Calculated properties

At the HSE06 + spin-orbit coupling level, CB electrons in K3BAs2 in No. 15 shows a maximum PF/τ at 900 K of 49 ×10¹⁰ W/(m K² s).